Calculated properties

Q: What does r2SCAN + harmonic transition-state theory give for migration of the N interstitial in copper (Fm-3m) (remark: this method missed its lab check on diffusivities)?
A: The log₁₀ D (D in m²/s) at 100 °C is -20.4, the log₁₀ D (D in m²/s) at 400 °C is -13.8, the log₁₀ D (D in m²/s) at 800 °C is -10.7, the apparent activation energy of the diffusion coefficient at 400 °C is 1.11 eV and the log10 D$_0$ (D$_0$ in m²/s, T = 400 °C) is -5.5.

Q: What does RPBE + harmonic transition-state theory on rescaled r2SCAN geometries and vibrations give for migration of the O interstitial in rhodium monosilicide (Pnma) (∥ [010], fastest axis) (remark: not checked against measurements; rough, as the barrier is comparable to kT)?
A: The log₁₀ D (D in m²/s) at 100 °C is -8.1, the log₁₀ D (D in m²/s) at 400 °C is -7.3, the log₁₀ D (D in m²/s) at 800 °C is -7.0, the apparent activation energy of the diffusion coefficient at 400 °C is 0.12 eV and the log10 D$_0$ (D$_0$ in m²/s, T = 400 °C) is -6.4.

Task: estimate the RPBE + harmonic transition-state theory on rescaled r2SCAN geometries and vibrations result for H migration by the interstitial mechanism in MoN (Pnma) (no tunneling, in the fastest direction, along [010]) (remark: not checked against measurements; most of the impurity would be trapped at vacancies, so a measured diffusivity would be lower).
Answer: log₁₀ D (D in m²/s) at 100 °C -16.1, log₁₀ D (D in m²/s) at 400 °C -11.5, log₁₀ D (D in m²/s) at 800 °C -9.4, apparent activation energy of the diffusion coefficient at 400 °C 0.76 eV and log10 D$_0$ (D$_0$ in m²/s, T = 400 °C) -5.8

Task: estimate the RPBE + harmonic transition-state theory on rescaled r2SCAN geometries and vibrations result for F migration by the interstitial mechanism in TiSi2 (Cmcm) (in the fastest direction, along [001]) (remark: not checked against measurements; most of the impurity would be trapped at vacancies, so a measured diffusivity would be lower).
Answer: log₁₀ D (D in m²/s) at 100 °C -11.5, log₁₀ D (D in m²/s) at 400 °C -9.4, log₁₀ D (D in m²/s) at 800 °C -8.4, apparent activation energy of the diffusion coefficient at 400 °C 0.35 eV and log10 D$_0$ (D$_0$ in m²/s, T = 400 °C) -6.8

Q: What does PBEsol + harmonic transition-state theory on rescaled r2SCAN geometries and vibrations give for migration of the N interstitial in Al$_3$Ru$_2$ (I4/mmm) (along the fastest diffusion direction, in the (001) plane) (remark: not checked against measurements; reaching this path from the most stable site may cost more)?
A: The log₁₀ D (D in m²/s) at 100 °C is -22.9, the log₁₀ D (D in m²/s) at 400 °C is -15.4, the log₁₀ D (D in m²/s) at 800 °C is -12.0, the apparent activation energy of the diffusion coefficient at 400 °C is 1.24 eV and the log10 D$_0$ (D$_0$ in m²/s, T = 400 °C) is -6.2.

Task: estimate the r2SCAN+rVV10 + harmonic transition-state theory on rescaled r2SCAN geometries and vibrations result for migration of the F interstitial in platinum dialuminide (Fm-3m) (remark: not checked against measurements; a lower, broken-up form of the interstitial isn't counted; one hop wasn't confirmed by a DFT saddle, so a barrier may be higher; in at least one functional the barrier is too small to resolve).
Answer: log₁₀ D (D in m²/s) at 100 °C -10.3, log₁₀ D (D in m²/s) at 400 °C -9.0, log₁₀ D (D in m²/s) at 800 °C -8.4, apparent activation energy of the diffusion coefficient at 400 °C 0.22 eV and log10 D$_0$ (D$_0$ in m²/s, T = 400 °C) -7.3

Task: estimate the RPBE + harmonic transition-state theory on rescaled r2SCAN geometries and vibrations result for migration of the H interstitial in titanium monoaluminide (P4/mmm) (tunneling neglected, along the fastest diffusion direction, which lies in the (001) plane) (remark: not checked against measurements; run without spin, though r2SCAN would give the crystal moments).
Answer: log₁₀ D (D in m²/s) at 100 °C -13.0, log₁₀ D (D in m²/s) at 400 °C -9.9, log₁₀ D (D in m²/s) at 800 °C -8.5, apparent activation energy of the diffusion coefficient at 400 °C 0.51 eV and log10 D$_0$ (D$_0$ in m²/s, T = 400 °C) -6.1

Task: estimate the PBEsol + harmonic transition-state theory on rescaled r2SCAN geometries and vibrations result for migration of the N interstitial in titanium trialuminide (I4/mmm) (along the fastest diffusion direction, in the (001) plane) (remark: not checked against measurements).
Answer: log₁₀ D (D in m²/s) at 100 °C -26.7, log₁₀ D (D in m²/s) at 400 °C -17.5, log₁₀ D (D in m²/s) at 800 °C -13.2, apparent activation energy of the diffusion coefficient at 400 °C 1.53 eV and log10 D$_0$ (D$_0$ in m²/s, T = 400 °C) -6.0

Q: What does r2SCAN + harmonic transition-state theory give for migration of the C interstitial in dinickel silicide (Pnma) (∥ [010], fastest axis) (remark: not checked against measurements)?
A: The log₁₀ D (D in m²/s) at 100 °C is -18.3, the log₁₀ D (D in m²/s) at 400 °C is -12.9, the log₁₀ D (D in m²/s) at 800 °C is -10.4, the apparent activation energy of the diffusion coefficient at 400 °C is 0.90 eV and the log10 D$_0$ (D$_0$ in m²/s, T = 400 °C) is -6.2.

Q: What does RPBE + harmonic transition-state theory on rescaled r2SCAN geometries and vibrations give for an extra O atom in amorphous TiN (mean over cells, no tunneling) (remark: not checked against measurements; a most stable site has a host atom moved to another place, and a lower one may have been missed; leaves out a cell with no converged saddle; for H in metallic glasses such barriers are mostly above the measured ones; a learned potential made the glass; may be off by several orders of magnitude)?
A: The log₁₀(D/m² s⁻¹) at 25 °C is -63.3, the log₁₀(D/m² s⁻¹) at 100 °C is -51.9 and the log₁₀(D/m² s⁻¹) at 400 °C is -31.9.

Task: estimate the RPBE + harmonic transition-state theory on rescaled r2SCAN geometries and vibrations result for migration of the B interstitial in aluminium (Fm-3m) (remark: the same calculation in r2SCAN missed its lab check on diffusivities).
Answer: log₁₀ D (D in m²/s) at 100 °C -16.7, log₁₀ D (D in m²/s) at 400 °C -11.7, log₁₀ D (D in m²/s) at 800 °C -9.4, apparent activation energy of the diffusion coefficient at 400 °C 0.83 eV and log10 D$_0$ (D$_0$ in m²/s, T = 400 °C) -5.6

Q: What does r2SCAN + harmonic transition-state theory give for migration of the F interstitial in nickel monosilicide (Pnma) (F kicks out Si and occupies its site during migration, slowest axis ∥ [100]) (remark: not checked against measurements; most of the impurity would be trapped at vacancies, so a measured diffusivity would be lower)?
A: The log₁₀ D (D in m²/s) at 100 °C is -17.4, the log₁₀ D (D in m²/s) at 400 °C is -12.6, the log₁₀ D (D in m²/s) at 800 °C is -10.4, the apparent activation energy of the diffusion coefficient at 400 °C is 0.79 eV and the log10 D$_0$ (D$_0$ in m²/s, T = 400 °C) is -6.7.

Task: estimate the RPBE + harmonic transition-state theory on rescaled r2SCAN geometries and vibrations result for an extra O atom in amorphous Ti37Al27C36 (mean over cells, no tunneling) (remark: not checked against measurements; the glass itself settled at a site, which makes this unsure; a site's energy may be too low, if the glass itself settled; a most stable site has a host atom moved to another place, and a lower one may have been missed; for H in metallic glasses such barriers are mostly above the measured ones; a learned potential made the glass; may be off by several orders of magnitude).
Answer: log₁₀(D/m² s⁻¹) at 25 °C -31.3, log₁₀(D/m² s⁻¹) at 100 °C -26.4 and log₁₀(D/m² s⁻¹) at 400 °C -17.6

Q: What does RPBE + harmonic transition-state theory on rescaled r2SCAN geometries and vibrations give for migration of the N interstitial in dipalladium silicide (P-62m) (along the slowest direction, in the (001) plane) (remark: not checked against measurements; one saddle of the network is mostly a move of host atoms, with an assumed prefactor)?
A: The log₁₀ D (D in m²/s) at 100 °C is -28.8, the log₁₀ D (D in m²/s) at 400 °C is -19.1, the log₁₀ D (D in m²/s) at 800 °C is -14.5, the apparent activation energy of the diffusion coefficient at 400 °C is 1.62 eV and the log10 D$_0$ (D$_0$ in m²/s, T = 400 °C) is -6.9.

Q: What does RPBE + harmonic transition-state theory on rescaled r2SCAN geometries and vibrations give for migration of the F interstitial in wolfram (Pm-3n) (remark: not checked against measurements)?
A: The log₁₀ D (D in m²/s) at 100 °C is -13.6, the log₁₀ D (D in m²/s) at 400 °C is -10.5, the log₁₀ D (D in m²/s) at 800 °C is -9.1, the apparent activation energy of the diffusion coefficient at 400 °C is 0.50 eV and the log10 D$_0$ (D$_0$ in m²/s, T = 400 °C) is -6.7.

Task: estimate the RPBE + harmonic transition-state theory result for H migration by the interstitial mechanism in Co (Fm-3m) (ferromagnetic, no tunneling) (remark: this method missed its lab check on activation energies).
Answer: log₁₀ D (D in m²/s) at 100 °C -12.7, log₁₀ D (D in m²/s) at 400 °C -9.8, log₁₀ D (D in m²/s) at 800 °C -8.5, apparent activation energy of the diffusion coefficient at 400 °C 0.48 eV and log10 D$_0$ (D$_0$ in m²/s, T = 400 °C) -6.2